Computed values

We ran r²SCAN+rVV10 on BiSb3O6 [P4332] and found that its energy of formation is -1.42 eV/atom.

When SnPbAu6 [P4/nmm] is calculated with PBEsol, the energy of formation is 0.00 eV/atom.

We ran HSE06 on LN-type zinc metatitanate and found that its energy of formation is -2.50 eV/atom. Experimentally, ZnTiO3 (R-3) has a formation enthalpy of -309.1 kcal/mol (298 K).

When Lu2Sn2O7 [Fd-3m] is calculated with HSE06, the energy of formation is -2.61 eV/atom.

When ZnPtBa2 [R3m] is calculated with r²SCAN+rVV10, the energy of formation is -0.58 eV/atom.

When GaSc7N7 [P3m1] is calculated with r2SCAN, the energy of formation is -1.92 eV/atom.

We ran r2SCAN on GdPaHf6O16 [P1] and found that its energy of formation is -3.79 eV/atom.

When Ba4SrH4(CN2)3 [C2/m] is calculated with r2SCAN, the energy of formation is -0.82 eV/atom.